Computed values

* diamond cubic silicon, substitutional Ir (Ir(Si)), lowest formation energy configuration for each q: HSE06 (remark: the spin is unsure; it may have changed its form) transition level above the valence band top at +1% strain under uniaxial stress along [110] in the most favourable orientation (0/-1) 0.836 eV